PBEsol ΔSCF on r2SCAN+rVV10 geometries run on bare cubic TaN(100), distorted, surface Ta atom (bonded to 5 N, and to N of the adsorbate; 0.5 Å below the adsorbate-free surface's top heavy atom; one of 3 alike) beside intact adsorbed Zr(NEtMe)4, coverage 0.65 per nm² (remark: its lab check passed, but had no case like this; the thin slab distorts; the surface is metastable, as it has a lower form; the slab is probably too thin, so it may be 0.4 eV off; its calibration, in a metal, may not carry over) finished: EB(Ta 4f7/2) (EF = 0, calibrated to one experimental line) = 23.78 eV
r2SCAN ΔSCF on r2SCAN+rVV10 geometries run on bare Ta(110), surface Ta atom (bonded to H and 10 Ta; level with the adsorbate-free surface's top heavy atom; one of 2 alike) beside reacted AlMe2(OiPr) (split into C5H12AlO (on Ta) and H (on Ta)), coverage 0.81 per nm² (remark: its lab check passed, but had no case like this; other products may be lower) finished: EB(Ta 4f7/2) (EF = 0, calibrated to one experimental line) = 21.88 eV, Ta 4f7/2 binding energy shift relative to the substrate peak = 0.31 eV, Ta 4f7/2 core-level shift excluding final-state screening, relative to the same line of the substrate = 0.39 eV, Ta 4f7/2 XPS shift due to final-state effects, measured from the substrate's own peak = -0.08 eV